First-principles data

Crystal	Space group	Case	Theory	Remark	Result
MoBr4 adsorbed on Si-terminated Mo3Si(110) precovered with 7.4 CH3 per nm²	-	1.35 nm² cell	r2SCAN+rVV10//rev-vdW-DF2	the same calculation in rev-vdW-DF2 missed its lab check on clean surfaces; it may split as it lands; the layer has a lower arrangement that the search missed; it binds differently on the clean surface	change in adsorption energy from the clean surface (positive if weaker) 2.80 eV
ruthenia (RuO2)	P4_2/mnm	(101) cleavage, rutile-type structure, cut between atomic planes 0.99 Å apart, with O outermost on both sides	DFT-r2SCAN	not checked against measurements; alternating moments, which are left out, would lower it	rigid work of separation (both faces together, unrelaxed) 3.87 J/m²; peak traction (in rigid separation) 38.3 GPa; opening at the peak traction 0.37 Å; rigid work of separation per broken bond 1.47 eV
bare (010) face of beta-Ga2O3	-	C atom (bonded to 3 H and Si; C-Si 1.88 Å) of intact adsorbed SiMe2(NMe2)2, coverage 0.73 per nm²	r2SCAN ΔSCF on r2SCAN+rVV10 geometries	not checked against measurements; the surface is metastable, as it has a lower form; at best metastable, as a reacted form is lower	core-level C 1s binding-energy shift (relative to C bonded to 3 H and Si in gaseous SiMe2(NMe2)2) 1.51 eV; initial-state part of the C 1s shift (relative to C bonded to 3 H and Si in gaseous SiMe2(NMe2)2) 2.37 eV; final-state (screening) part of the C 1s shift (relative to C bonded to 3 H and Si in gaseous SiMe2(NMe2)2) -0.86 eV
(0001)-oriented β-Si3N4 with 6.0 NH2 and 6.0 NH surface species per nm²	-	band of the C-C stretch of CH bonded to two C (mixed with the bend of CH bonded to two C; the 2nd highest in wavenumber of 3 such; one mode per cell) at the reacting site after the step N-H* + SiPh(OMe)3 → N-SiPh(OMe)2* + MeOH, 1.5 nm² cell	rev-vdW-DF2	not checked against measurements; the product may have lower forms	infrared intensity (per cell, field normal to the surface) 0.3 km/mol
indium gallium zinc oxide (InGaZnO4)	P2/m	Sn-Li pair (Sn_{Ga}–Li_{Zn}), Ga and Zn ordered in rows, charge +1, spin 1/2, about C1 symmetry, nucleus: Ga with 5 O at 1.85 to 2.12 Å, 1.97 Å from the atom with the most spin	r2SCAN on HSE06 geometries	-	quadrupole coupling eQVzz/h of ⁶⁹Ga 18.4 MHz; net spin on the atom (in its Voronoi cell) -0.009 electrons
[Hf(C2H4NO2)(C2H5NO2)(OH)(H2O)3]²⁺(aq)	-	pentagonal bipyramidal, singlet, ligand bound by 1 amine N and 2 carboxyl O, protonated at amine N; ligand, in any protonation state: glycinate	ωB97M-V/SMD//B3LYP-D4 with 12 explicit outer waters	-	total intrinsic atomic orbital charge on the outer waters 0.45 e
nitrogen vacancy with an added fluorine atom near the interface of SiO2 deposited on the polar faces of GaN	-	5.9 Å into the GaN from interface 2, the N face, (000-1), of GaN against SiO2	HISS	one site in one model; the same calculation in HSE06 missed its lab check	transition level above valence band of GaN (+2/0) 3.18 eV
bilayer of GaSe-type Ga2SSe (S-Ga-Ga-Se from the bottom) on HfS2 in AbC BaaB stacking	-	sites lettered from the bottom, anions in capitals, strained to a common lattice	HSE06-D3(BJ) on r2SCAN+rVV10 geometries	not checked against measurements	electrostatic potential step (vacuum above minus below) 175.2 mV